DFT results

| Formula | Symmetry | System | Functional | Remark | Result | experiment |
|---|---|---|---|---|---|---|
| rhombohedral vanadium trioxide | - | - | PBE | doubtful | density of states within about 0.2 eV of the Fermi level 0.260 states/eV per atom; spin polarisation near the Fermi level 33.69 % | - |
| zirconium oxide | No. 137 | -4.5% isotropic strain within the (100) plane | PBE | doubtful | hole mass (harmonic mean over directions) 1.286 m_e | - |
| HfSnO4 | Cmmm | +2.4% uniaxial strain along [001] | PBEsol | - | energy relative to the unstrained cell 7.101 meV/atom; uniaxial stress, positive in tension 7.764 GPa | - |
| NiTi3Si4 | No. 6 | +1.5% [001] uniaxial strain | PBE | - | longest distance from Ti to its first shell of neighbours 3.286 Å; mean transverse strain -0.522 % | - |
| ordered ZrSi0.5Ge0.5 | No. 31 | - | LDA | - | volume 17.4 Å³ per atom | - |
| In2MnSr2O6 | No. 139 | - | PBE+U | - | formation energy -2.27 eV per atom | - |
| ordered Ga0.5In0.5As0.5Sb0.5 | No. 160 | - | PET-MAD-S 1.6 (machine-learned potential) | without LO-TO splitting | highest zone-center phonon 239 cm⁻¹ | - |
| Pb4ZnS4Se | Cm | - | PBEsol | - | hole mass (harmonic mean over directions) 0.509 m_e | - |
| Sc2YN3 | I4/mmm | on the lattice of Sc2InN3 | LDA | - | density of states within about 0.2 eV of the Fermi level 0.037 states/eV per atom | - |
| TiSiC2 | No. 156 | - | PW91 | - | computed band gap 1.10 eV | - |
| Ti6BSn2 | No. 189 | - | PBE | - | volume 17.0 Å³ per atom | - |
| Ti3Co3Ge2Si | P-62m | -4.5% biaxial strain in the (0001) plane, other dimensions held | PBEsol | - | computed band gap 0.00 eV | - |
| MgNa6O4 | No. 186 | - | MACE-MPA-0 (machine-learned potential) | - | formation energy -1.57 eV per atom | - |
| Li3Te4TaO12 | No. 1 | -0.75% isotropic strain within the (001) plane | PBE | - | lattice constant a 5.632 Å; lattice constant b 6.525 Å; lattice constant c 8.032 Å; density 5.171 g/cm³; mean distance to the nearest neighbour 1.914 Å; shortest distance from Li to its first shell of neighbours 1.895 Å | - |
| LuInSi2O7 | C2 | - | PBE | - | electron effective mass 0.45 electron masses | - |
| ordered SnS1.5Se0.5 | - | 2D form | HSE06@PBE | - | computed smallest direct gap 1.053 eV | - |
| ordered LiTa0.5Nb0.5O3 | No. 146 | +1% [0001] uniaxial strain | PET-OMAD-S (machine-learned potential) | - | energy relative to the unstrained cell 0.668 meV/atom; uniaxial stress, positive in tension 2.036 GPa | - |
| Ge3SnTi2O9 | No. 123 | - | PBE | - | formation energy -1.63 eV per atom | - |
| rutile GeO2 | P42/mnm | -0.8% uniaxial strain along [100] | GW (G₀W₀@PBE) | - | computed band gap 3.09 eV | unstrained GeO2 (rutile, P42/mnm): band gap = 4.6 eV |
| TaHgSeS2 | - | 2D form | HSE06@PBE | - | computed smallest direct gap 2.556 eV | - |
| Ge3Hf3N8 | No. 174 | - | PBE | - | density 6.844 g/cm³; mean distance to the nearest neighbour 1.921 Å; lattice constant a 8.595 Å; lattice constant c 3.282 Å; mean distance from the Hf site to its 4 nearest neighbours 2.037 Å | - |
| lithium indate | No. 156 | using the LiGaO2 cell parameters | PBEsol | - | computed smallest direct gap 0.477 eV | - |
| ordered Mg0.75Zn0.25O | No. 221 | shear strain of +2.25% between the [001] and [110] directions | WC | - | computed smallest direct gap 3.287 eV | - |
| Sn3AgZr5 | No. 193 | - | PBEsol | - | density of states within about 0.4 eV of the Fermi level 0.733 states/eV per atom | - |
| aluminium oxide | No. 160 | -0.75% isotropic strain within the (0001) plane | r²SCAN | - | lattice constant a 2.980 Å; lattice constant c 17.40 Å; density 3.795 g/cm³; mean distance to the nearest neighbour 1.857 Å; shortest distance from Al to its first shell of neighbours 1.721 Å; longest distance from Al to its first shell of neighbours 1.976 Å | unstrained Al2O3 (alumina): density = 3.9 g/cm³ |
| Ti2SnCaO6 | No. 38 | - | MACE-MPA-0 (machine-learned potential) | - | lowest optical phonon at the zone centre (negative if imaginary) 101.1 cm⁻¹ | - |
| Pb2TeS | P-4m2 | - | PBE | without LO-TO splitting | highest zone-center phonon 176 cm⁻¹ | - |
| MnCaF4 | No. 140 | +2.4% isotropic strain within the (001) plane | r²SCANh | - | magnetic moment 0.83 μB per atom | - |
| tetragonal thallium(I) pertechnetate | - | - | LDA | - | volume 15.7 Å³ per atom | - |
| Al4GaInSb6 | No. 156 | - | PBE0@PBE | - | computed smallest direct gap 1.549 eV | - |
| Si8Ge3C3Sn2 | No. 156 | - | r²SCAN | - | computed band gap 0.00 eV | - |
| MgCdHgSe3 | P3m1 | - | r²SCAN | - | computed smallest direct gap 0.657 eV | - |